r2SCAN, with independent particles gives orthorhombic YSc₂Zn in Pnma (gap: HSE06, wavelength: 365, period: 100, width: 30, height: 150) a film's refractive index n at 365 nm of 1.84 and a film's extinction coefficient k at 365 nm of 2.11.

PBEsol, with independent particles gives hexagonal BaPtBi in P6̄m2 (gap: HSE06, wavelength: 365, period: 100, width: 30, height: 150) a film's refractive index n at 365 nm of 2.37 and a film's extinction coefficient k at 365 nm of 2.04.

r2SCAN, with independent particles gives V2Ga5 in P4/mbm (gap: HSE06, wavelength: 365, period: 100, width: 30, height: 150) a film's refractive index n at 365 nm of 3.24 and a film's extinction coefficient k at 365 nm of 2.97.

r2SCAN with the gap of G0W0@r2SCAN, with independent particles gives Sr3LaNb3O12 in R3 (gap: G0W0, wavelength: 365, pitch: 164, height: 292) a film's refractive index n at 365 nm of 2.19 and a film's extinction coefficient k at 365 nm of 0.00.

r2SCAN with the gap of G0W0@r2SCAN, with independent particles gives monoclinic Ag₂CdSnSe₃S in Cm (gap: G0W0, wavelength: 365, period: 100, width: 30, height: 150) a film's refractive index n at 365 nm of 2.76 and a film's extinction coefficient k at 365 nm of 0.56.

PBEsol, with independent particles gives hexagonal LuHgIn in P6₃mc (gap: HSE06, wavelength: 365, period: 100, width: 30, height: 150) a film's refractive index n at 365 nm of 2.47 and a film's extinction coefficient k at 365 nm of 3.59.

PBEsol, with independent particles predicts that Tl3O4 in Fd-3m (gap: HSE06, wavelength: 365, period: 100, width: 30, height: 150) has a film's refractive index n at 365 nm of 2.33 and a film's extinction coefficient k at 365 nm of 0.53.

r2SCAN, with independent particles predicts that CaMn2Bi2 in P-3m1 (gap: own, wavelength: 365, period: 100, width: 30, height: 150) has a film's refractive index n at 365 nm of 2.96 and a film's extinction coefficient k at 365 nm of 2.28.

r2SCAN+U, with independent particles gives orthorhombic YBiCr₂O₈ in F222 (gap: own, wavelength: 365, period: 100, width: 30, height: 150) a film's refractive index n at 365 nm of 2.50 and a film's extinction coefficient k at 365 nm of 0.41.

r2SCAN with the gap of HSE06, with independent particles gives monoclinic Sc₂GeO₅ in C2/c (gap: HSE06, wavelength: 365, pitch: 164, height: 372) a film's refractive index n at 365 nm of 1.93 and a film's extinction coefficient k at 365 nm of 0.00.

r2SCAN, with independent particles predicts that tetragonal MnIrO₄ in I4₁md (gap: own, wavelength: 365, period: 100, width: 30, height: 150) has a film's refractive index n at 365 nm of 2.53 and a film's extinction coefficient k at 365 nm of 1.16.

r2SCAN+rVV10 with the gap of VASP's G0W0@r2SCAN, with independent particles gives α-cobalt diiodide in P3̄m1 (gap: G0W0, wavelength: 365, period: 100, width: 30, height: 150) a film's refractive index n at 365 nm of 2.76 and a film's extinction coefficient k at 365 nm of 0.48.

r2SCAN+rVV10, with independent particles gives tetragonal Ba₃Sn₂ in P4₃2₁2 (gap: own, wavelength: 365, period: 100, width: 30, height: 150) a film's refractive index n at 365 nm of 2.20 and a film's extinction coefficient k at 365 nm of 2.39.

r2SCAN+rVV10, with independent particles predicts that orthorhombic TcAl₃ in Immm (gap: HSE06, wavelength: 365, period: 100, width: 30, height: 200) has a film's refractive index n at 365 nm of 3.75 and a film's extinction coefficient k at 365 nm of 2.60.

r2SCAN, with independent particles gives tetragonal palladium(II) sulfide (gap: own, wavelength: 365, period: 100, width: 30, height: 150) a film's refractive index n at 365 nm of 2.49 and a film's extinction coefficient k at 365 nm of 2.43.

PBEsol, with independent particles predicts that cubic Ti₆AuIn in Pm3̄ (gap: HSE06, wavelength: 365, period: 100, width: 30, height: 150) has a film's refractive index n at 365 nm of 2.11 and a film's extinction coefficient k at 365 nm of 2.47.

PBEsol, with independent particles gives orthorhombic Sc₃Sb₂Se in Immm (gap: HSE06, wavelength: 365, period: 100, width: 30, height: 150) a film's refractive index n at 365 nm of 2.63 and a film's extinction coefficient k at 365 nm of 2.27.

PBEsol, with independent particles gives SrZn2Sb2 in P-3m1 (gap: HSE06, wavelength: 365, period: 100, width: 30, height: 150) a film's refractive index n at 365 nm of 2.97 and a film's extinction coefficient k at 365 nm of 3.26.

PBEsol, with independent particles predicts that hexagonal Tc₂N in P6₃/mmc (gap: HSE06, wavelength: 365, period: 100, width: 30, height: 150) has a film's refractive index n at 365 nm of 3.69 and a film's extinction coefficient k at 365 nm of 3.78.

r2SCAN with the gap of G0W0@r2SCAN, with independent particles gives double perovskite tricalcium tungstate (gap: G0W0, wavelength: 365, pitch: 164, height: 292) a film's refractive index n at 365 nm of 2.09 and a film's extinction coefficient k at 365 nm of 0.00.

PBEsol, with independent particles gives tetragonal Nb₄CrSi₃ in I4/mcm (gap: HSE06, wavelength: 365, period: 100, width: 30, height: 150) a film's refractive index n at 365 nm of 2.93 and a film's extinction coefficient k at 365 nm of 2.88.

r2SCAN+U+rVV10 with the gap of HSE06, with independent particles gives monoclinic V₃Si₂O₈ in P2₁/c (gap: HSE06, wavelength: 365, period: 100, width: 30, height: 150) a film's refractive index n at 365 nm of 1.87 and a film's extinction coefficient k at 365 nm of 0.11.

PBEsol, with independent particles gives orthorhombic La₄PdCu₃ in Pmm2 (gap: HSE06, wavelength: 365, period: 100, width: 30, height: 150) a film's refractive index n at 365 nm of 2.10 and a film's extinction coefficient k at 365 nm of 2.47.

r2SCAN, with independent particles gives rock-salt yttrium mononitride in Fm3̄m (gap: own, wavelength: 365, period: 100, width: 30, height: 150) a film's refractive index n at 365 nm of 2.58 and a film's extinction coefficient k at 365 nm of 0.90.

PBEsol, with independent particles gives tetragonal SmCuSb₂ in P4/nmm (gap: HSE06, wavelength: 365, period: 100, width: 30, height: 150) a film's refractive index n at 365 nm of 2.38 and a film's extinction coefficient k at 365 nm of 3.17.

r2SCAN+rVV10, with independent particles gives trigonal MgTa₂S₄ in P3̄m1 (gap: own, wavelength: 365, period: 100, width: 30, height: 150) a film's refractive index n at 365 nm of 3.31 and a film's extinction coefficient k at 365 nm of 1.45.

PBEsol, with independent particles predicts that TiNb2C3 in C2/m (gap: HSE06, wavelength: 365, period: 100, width: 30, height: 150) has a film's refractive index n at 365 nm of 3.77 and a film's extinction coefficient k at 365 nm of 2.73.

r2SCAN, with independent particles gives orthorhombic Ag₂GeTeS₂ in Imm2 (gap: own, wavelength: 365, period: 100, width: 30, height: 150) a film's refractive index n at 365 nm of 3.14 and a film's extinction coefficient k at 365 nm of 1.14.

r2SCAN+rVV10 with the gap of G0W0@r2SCAN, with independent particles predicts that cubic In₃GaSb₄ in P4̄3m (gap: G0W0, wavelength: 365, period: 100, width: 30, height: 150) has a film's refractive index n at 365 nm of 4.02 and a film's extinction coefficient k at 365 nm of 1.98.

PBEsol, with independent particles predicts that Ho6ErS8 in Fm-3m (gap: HSE06, wavelength: 365, period: 100, width: 30, height: 150) has a film's refractive index n at 365 nm of 2.45 and a film's extinction coefficient k at 365 nm of 0.73.

r2SCAN, with independent particles predicts that Co6Zn5In in P2/m (gap: HSE06, wavelength: 365, period: 100, width: 30, height: 150) has a film's refractive index n at 365 nm of 2.56 and a film's extinction coefficient k at 365 nm of 2.44.

r2SCAN+U, with independent particles gives triclinic Sr₁₂Co₁₀O₂₇ in P1 (gap: own, wavelength: 365, period: 100, width: 30, height: 150) a film's refractive index n at 365 nm of 2.48 and a film's extinction coefficient k at 365 nm of 0.46.